Simulation summary

compound, space group, case, method, vacuum work function [eV]
Ta₂NiGe(012), "P2₁/m, no. 11", without spin polarization, DFT-r2SCAN, 4.5
BaAgIn₄(100), "Cmcm, no. 63", -, DFT-r2SCAN, 3.6
La₅Pb₂As(100), "Pbam, no. 55", -, r2SCAN+rVV10, 2.8
Nb₅Cu(110), "P4/mmm, no. 123", -, DFT-r2SCAN, 4.5
Gd₃Pt₄Zn₄(015), "Immm, no. 71", -, DFT-r2SCAN, 3.8
ZrTi4N, C2/c, (111) surface, DFT-r2SCAN, 3.7
TiTe₅(010), "Cmcm, no. 63", -, r2SCAN+D4, 4.5
Ta₂VIr(221), "Fm3̄m, no. 225", -, DFT-r2SCAN, 4.0
PrPt₂In₆Sn(116), "I4/mmm, no. 139", -, RPBE, 3.9
PaAu₂(101̄2), "P6/mmm, no. 191", -, r2SCAN+rVV10, 3.8
CsMoN2, Pbcm, (110) surface, DFT-r2SCAN, 2.0
Mn₂NbS₆(201̄), "C2/m, no. 12", -, r2SCAN+rVV10, 5.5
NbOsSi, Pnma, (101) surface, DFT-r2SCAN, 4.4
LiPd₂Ag₃(100), "Cmmm, no. 65", -, DFT-r2SCAN, 4.3
Ti3IrN, Cmcm, (011) surface, DFT-PBEsol, 3.9
Fe₇Ge(114), "I4/mmm, no. 139", -, DFT-r2SCAN, 4.7